Calculations on a Sr dopant on a Hf site neighboring a Sr dopant on a Hf site in polar orthorhombic HfO2 (Pca21) (charge -1, spin 1/2, about C1 symmetry, nucleus: O with 1 O at 2.06 Å, 2 Hf at 2.09 to 2.10 Å and 1 Sr at 2.33 Å, with the most spin) with PBEsol on HSE06 geometries (remark: the electron may be partly the host's own) yield an isotropic hyperfine parameter a for ¹⁷O of -37.9 MHz, an anisotropic ¹⁷O hyperfine coupling constant b (A∥ = a + 2b) of -80.5 MHz, a ¹⁷O C_Q of -7.66 MHz and an integrated spin magnetization in the atom's Voronoi volume of 0.508 electrons.